Computed values

| Crystal | Symmetry | Case | Functional | Remark | Result |
|---|---|---|---|---|---|
| CuAg4Mg5 | P4/mmm | Ag-site In (8-fold site), site fraction 1/16 | vdW-DF-cx | doubtful: it includes the strain energy of another functional's geometry | ΔE_sub 0.46 eV |
| AgLaCa2F8 | I4/mmm | Ca-site Y, site fraction 1/4 | HSE06 | - | calculated max. energy gap near E_F 4.878 eV; calculated occupied-unoccupied gap 0.000 eV |
| (11-20) AgCo2Ru surface | P3m1 | 7.9 Å thick layer | PBEsol | - | E_surf 2.17 J m-2 |
| (010) Cu2La2O5 surface | Pbam | 5.2 Å thick layer | HSE06 | doubtful: it includes the strain energy of another functional's geometry | E_surf 0.53 J m-2 |
| (100) SnMgP surface | P4/nmm | 13.1 Å thick layer | HSE06 | doubtful | density of states N(E) averaged over approximately E_F ± 0.2 eV 0.234 states/eV per atom |
| WNbS2Se2 | C2/m | 2D sheet, 1L nanosheet | r2SCAN+D3(BJ) | doubtful | work function 5.77 eV |
| V2BeO6 | C2 | - | r2SCAN | - | enthalpy of formation -2.56 eV/atom |
| (010) SnRuCe surface | C2/m | 9.5 Å thick layer | r2SCAN | - | E_surf 1.20 J m-2 |
| (11-20) HgAsP surface | R3m | 5.2 Å thick layer | PBEsol | - | average nearest-neighbour interatomic distance 2.571 Å; separation of the film's two opposite outermost atomic planes 3.154 Å; min. internuclear distance 2.228 Å |
| PbSnS2 | C2/m | neutral S vacancy (site 4 of 4), 48-atom cell, from the pure elements | HSE06 | doubtful: it includes the strain energy of another functional's geometry | ΔE_f 1.70 eV |
| Al6Cu3Ni2Co | Cmmm | - | MS-PBEl | - | density of states N(E) averaged over approximately E_F ± 0.4 eV 0.275 states/eV per atom; degree of spin polarisation around E_F -10.30 %; largest on-site spin moment 0.883 Bohr magnetons |
| Mn2Si3Ge | Amm2 | - | LDA | - | density of states N(E) averaged over approximately E_F ± 0.4 eV 0.420 states/eV per atom; degree of spin polarisation around E_F 47.51 %; largest on-site spin moment 0.958 Bohr magnetons; spin-orbit-induced magnetic anisotropy energy (positive for an easy axis) 0.010 meV per atom; MCA energy density (+ easy axis, − easy plane) 0.137 MJ/m³; orbital moment m_orb of the most strongly magnetic element -0.002 Bohr magnetons |